First-principles data

| Compound | Case | Functional | Remark | 0 K thermochemical limit for the reaction [eV] |
|---|---|---|---|---|
| gas-phase ZrCl3⁺ production via e⁻ + Zr(GeH3)Cl3 → ZrCl3⁺ + GeH3 + 2e⁻ | - | B2GP-PLYP-D3(BJ)//ωB97X-D3(BJ) | not checked against measurements | 10.30 |
| gas-phase dissociative ionization e⁻ + SbH2(tBu) → SbH2 + tBu⁺ + 2 e⁻ | - | PBE0-D3(BJ)//ωB97X-D3(BJ) | not checked against measurements | 8.69 |
| dissociative (e,2e) ionization of gas-phase MoBr2(CO) to CO⁺ and neutral MoBr2 | - | PBE0-D3(BJ)//ωB97X-D3(BJ) | not checked against measurements | 15.23 |
| the gas-phase ion-pair formation e⁻ + TaPhF4 → TaPhF3⁺ + F⁻ + e⁻ | - | B2GP-PLYP-D3(BJ)//ωB97X-D3(BJ) | not checked against measurements | 9.28 |
| gas-phase ion-pair formation e⁻ + InMe2(hfac) → InMe(hfac)⁺ + CH3⁻ + e⁻ | hfac: hexafluoroacetylacetonato | ωB97M-V//ωB97X-D3(BJ) | not checked against measurements | 9.46 |
| dissociative attachment process e + RuOI → O⁻ + RuI in the gas phase | - | PBE0-D3(BJ)//ωB97X-D3(BJ) | not checked against measurements; a ground state's spin is unsure | 3.28 |
| electron-impact fragmentation of CH2ClI gas into the cation CH2Cl⁺ and the atomic anion I⁻ | - | ωB97M-V//ωB97X-D3(BJ) | not checked against measurements | 7.77 |
| the gas-phase dissociative ionization e⁻ + SbH2Cl → SbHCl⁺ + H + 2 e⁻ | - | CCSD(T)//ωB97X-D3(BJ) | not checked against measurements | 11.12 |
| gas-phase dissociative electron attachment e⁻ + ZrMeCl → ZrMe + Cl⁻ | - | r2SCAN-D4//ωB97X-D3(BJ) | not checked against measurements; a ground state's spin is unsure | 1.76 |
| reaction TeF4(g) + e⁻ → TeF3⁺(g) + F(g) + 2e⁻ | - | B2GP-PLYP-D3(BJ)//ωB97X-D3(BJ) | not checked against measurements | 12.77 |
| the gas-phase dissociative electron attachment e⁻ + SiH2FBr → SiH2Br⁻ + F | - | B2GP-PLYP-D3(BJ)//ωB97X-D3(BJ) | not checked against measurements | 4.57 |
| dissociative attachment process e + TiI4 → I⁻ + TiI3 in the gas phase | - | B2GP-PLYP-D3(BJ)//ωB97X-D3(BJ) | not checked against measurements | 0.16 |
| gas-phase dissociative electron attachment e⁻ + RhCp(CO)(CNMe) → Rh(CO)(CNMe) + Cp⁻ | CNMe: methyl isocyanide | B2GP-PLYP-D3(BJ)//ωB97X-D3(BJ) | not checked against measurements | 1.99 |
| the gas-phase ion-pair formation e⁻ + CdS → Cd⁺ + S⁻ + e⁻ | - | CCSD(T)//ωB97X-D3(BJ) | not checked against measurements | 7.92 |
| gas-phase dissociative ionization e⁻ + Bi(vinyl) → Bi⁺ + C2H3 + 2 e⁻ | - | B2GP-PLYP-D3(BJ)//ωB97X-D3(BJ) | not checked against measurements; an atom's spin-orbit lowering may be too small | 9.39 |
| gas-phase dissociative electron attachment e⁻ + InMe(OH2) → In(OH2)⁻ (as loosely held pieces) + CH3 | - | r2SCAN-D4//ωB97X-D3(BJ) | not checked against measurements | 1.48 |
| gas-phase dissociative ionization e⁻ + Ir(Me-amd)(C2H4) → Ir(C2H4) + Me-amd⁺ (rearranged) + 2 e⁻ | Me-amd: N,N'-dimethylacetamidinato | B2GP-PLYP-D3(BJ)//ωB97X-D3(BJ) | not checked against measurements | 11.90 |
| the gas-phase dissociative electron attachment e⁻ + CoMe2 → CoMe + CH3⁻ | - | r2SCAN-D4//ωB97X-D3(BJ) | not checked against measurements | 2.02 |
| gas-phase ion-pair formation e⁻ + SiH(OMe)2 → SiH(OMe)⁻ + OCH3⁺ (rearranged) + e⁻ | - | r2SCAN-D4//ωB97X-D3(BJ) | not checked against measurements | 10.25 |
| gas-phase EI fragmentation WH6 + e⁻ → [WH5]⁺ (rearrangement ion) + H + 2e⁻ | - | B2GP-PLYP-D3(BJ)//ωB97X-D3(BJ) | not checked against measurements | 11.22 |
| gas-phase dissociative electron attachment e⁻ + Mo(iPr)Cl5 → MoCl5⁻ + iPr | - | B2GP-PLYP-D3(BJ)//ωB97X-D3(BJ) | not checked against measurements | -3.29 |
| gas-phase dissociative electron attachment e⁻ + AlCl3(SMe2) → AlCl2(SMe2)⁻ (as loosely held pieces) + Cl | - | CCSD(T)//ωB97X-D3(BJ) | not checked against measurements | 3.53 |
| gas-phase reaction e + WOBr2 → WBr2 + O⁺ + 2e | - | B2GP-PLYP-D3(BJ)//ωB97X-D3(BJ) | not checked against measurements; a ground state's spin is unsure | 21.56 |
| gas-phase ion-pair formation e⁻ + Zr(OiPr)2 → Zr(OiPr)⁺ + OiPr⁻ + e⁻ | - | ωB97M-V//ωB97X-D3(BJ) | not checked against measurements; a ground state's spin is unsure; spin-contaminated | 9.11 |